First-principles data

According to r2SCAN+rVV10, Mg2Al2Si6C7O3 [P-3m1, trigonal] has an energy of formation of -1.08 eV per atom.
According to r2SCAN meta-GGA, intermetallic Pr4Ni25 [P6/mmm, hexagonal] has an energy of formation of -0.06 eV per atom.
At the r2SCAN meta-GGA level, KZr2BO2 [P-3m1, trigonal] shows an energy of formation of -2.03 eV per atom.
At the r2SCAN meta-GGA level, AcSCl [F-43m, cubic] shows an energy of formation of -2.68 eV per atom.
According to r2SCAN+rVV10, Tl4CaTe3 [I4/mcm] has an energy of formation of -0.72 eV per atom.
According to HSE06 hybrid DFT, Gd8AgGa7O24 [P-1] has an energy of formation of -2.60 eV per atom.
At the DFT-LDA level, intermetallic Li5Au4 [P-3m1, trigonal] shows an energy of formation of -0.53 eV per atom.
According to r2SCAN+U, nickel iron oxide (Ni19FeO20) [P-1, triclinic] has an energy of formation of -1.24 eV per atom.
According to r2SCAN meta-GGA, zirconium carbide (Zr27C26) [Fm-3m, cubic] has an energy of formation of -1.00 eV per atom.
According to r2SCAN meta-GGA, iron palladium (FePd) [R-3m, rhombohedral] has an energy of formation of -0.06 eV per atom.
According to PBE0, Ba4O(O2)3 [P4mm, tetragonal] has an energy of formation of -2.06 eV per atom.
According to HSE06 hybrid DFT, Li12SbAs3 [Pm-3m, cubic] has an energy of formation of -0.76 eV per atom.
According to r2SCAN meta-GGA, scandium iron cobalt boride (Sc2FeCo5B2) [P4/mbm, tetragonal] has an energy of formation of -0.41 eV per atom.
At the r2SCAN meta-GGA level, Mg2Pd6B [P-3m1] shows an energy of formation of -0.54 eV per atom.
According to r2SCAN meta-GGA, Ca2SnSeI4 [Cmcm, orthorhombic] has an energy of formation of -1.36 eV per atom.
At the r2SCAN+U+rVV10 level, copper tantalum oxide (Cu2TaO4) [P-1, triclinic] shows an energy of formation of -1.86 eV per atom.
At the r2SCAN+rVV10 level, Rb7BaSbTe3 [Immm, orthorhombic] shows an energy of formation of -1.11 eV per atom.
At the r2SCAN meta-GGA level, Cu2HgGeTeS3 [Cm, monoclinic] shows an energy of formation of -0.29 eV per atom.
At the r2SCAN meta-GGA level, Ge2MoN4 [P63/mmc, hexagonal] shows an energy of formation of -0.34 eV per atom.
According to r2SCAN meta-GGA, CaSnI4 [P2/m] has an energy of formation of -1.20 eV per atom.
According to r2SCAN meta-GGA, magnesium hafnium oxide (MgHf2O5) [Cmcm, orthorhombic] has an energy of formation of -3.58 eV per atom.
At the r2SCAN meta-GGA level, Na3OCl [Pm-3m, cubic] shows an energy of formation of -1.65 eV per atom.
According to r2SCAN+rVV10, InGa3Sb3As [Pmn21, orthorhombic] has an energy of formation of -0.23 eV per atom.
At the r2SCAN meta-GGA level, TaZnGa2 [Cmmm] shows an energy of formation of -0.14 eV per atom.